1. Nb₇O₂₈PSn₈ (space group Cm): r²SCANh formation energy -2.22 eV atom⁻¹
2. CaSn₃ (space group Pm3̄m): r²SCAN+rVV10 formation energy -0.41 eV atom⁻¹ [experiment: formation enthalpy = -180 kJ/mol]
3. CaGeSe₂ (space group Pm): r2SCAN formation energy -1.24 eV atom⁻¹
4. Pt₃SiY₄ (space group Pmm2): r2SCAN formation energy -1.22 eV atom⁻¹
5. Bi₁₅O₄₈Sc₁₆W (space group R3): r2SCAN formation energy -2.53 eV atom⁻¹
6. AlSr₂Zn (space group R3m): r2SCAN formation energy -0.22 eV atom⁻¹
7. cubic dititanium carbide: r2SCAN formation energy -0.75 eV atom⁻¹
8. PSb₂Sr (space group C2/m): r²SCAN+rVV10 formation energy -0.58 eV atom⁻¹